Calculated properties

DFT (r2SCAN) predicts that tetragonal RuCuAl (space group #107) has a resistivity–mean free path product in the basal plane of 6.443 10⁻¹⁶ Ω m² and a c-axis resistivity scaling figure of merit (ρ_0λ) of 13.34 10⁻¹⁶ Ω m².
DFT (PBEsol) gives orthorhombic Ce₂Fe₃CoP₄ (space group #21) a density ρ of 7.320 g/cm^3, an average nearest-neighbour interatomic distance of 2.338 Å, an a of 5.277 Å, a lattice parameter b of 10.27 Å, a cell parameter along the c axis of 5.277 Å and a mean nearest-neighbour (NN) distance of iron for a coordination number of 4 of 2.175 Å.
MACE-MPA-0 (machine-learned potential) predicts that monoclinic HfPd (space group #11) has a mean atomic volume of 18.7 Å³/atom.
DFT-LDA predicts that orthorhombic sodium cyanide (space group #62) has a calculated minimum vertical band gap of 5.819 eV.
PET-OMat-S (machine-learned potential) gives tetragonal WFe₂Ni (space group #139) a C44 of 124.8 GPa, a polycrystalline Poisson's ratio ν (Hill average) of 0.292, a polycrystalline longitudinal elastic wave velocity v_l of 4.948 km s⁻¹, a polycrystalline shear wave velocity of 2.681 km s⁻¹ and a Θ_D (elastic) of 387.2 K.
SevenNet-0 (machine-learned potential) gives orthorhombic Ta₂Co₃Ru₃ (space group #69) a formation energy from the elements of -0.18 eV/atom.
PBEsol+D3 gives Mg2AlBiO6 (space group R3) an average electron effective mass of 0.38 m0.
DFT (PBEsol) gives tetragonal K₂YbCl₄ (space group #139) a lowest ω_opt(Γ) (< 0 if imaginary) of -43.94 1/cm.
hybrid DFT (HSE06) predicts that NaO (space group P63/mmc) (at 1.5 GPa) has a calculated minimum vertical band gap of 3.999 eV.
DFT (PBEsol) gives trigonal RbScSe₂ (space group #164) a formation energy from the elements of -1.58 eV/atom.
DFT (r2SCAN) predicts that NaGeSb (space group P63mc) (-1% biaxial strain in the (0001) plane) has a strain perpendicular to the (0001) plane of 0.697 %.
TM predicts that tetragonal ordered Mg₀.₅Zn₀.₅PbAs₂ (space group #82) has a mean atomic volume of 27.5 Å³/atom.
PET-OMAD-S (machine-learned potential) predicts that tetragonal ordered Hg₀.₅Cd₀.₂₅Zn₀.₂₅Te (space group #82) has a C44 of 20.69 GPa, a polycrystalline Poisson's ratio ν (Hill average) of 0.349, a polycrystalline longitudinal elastic wave velocity v_l of 2.976 km s⁻¹, a polycrystalline shear wave velocity of 1.432 km s⁻¹ and a Θ_D (elastic) of 149.9 K.
hybrid DFT (HSE06) predicts that cubic PtAg₃ (space group #221) (ε = +3% along [111], all other strain components zero) has a density of states N(E) averaged over approximately E_F ± 0.2 eV of 0.244 states/eV per atom, an average Fermi velocity of 11.20 10⁵ m/s, an energy relative to the unstrained structure of 8.300 meV/atom and an applied uniaxial stress (σ > 0 for tension) of 5.243 GPa.
DFT-LDA predicts that PtPd6Ag (space group Fm-3m) (on the lattice of PtPd6Cu) has a density of states N(E) averaged over approximately E_F ± 0.2 eV of 1.471 states/eV per atom.
r²SCAN+rVV10 gives hexagonal TaAuAl (space group #189) a calculated bandgap of 0.00 eV.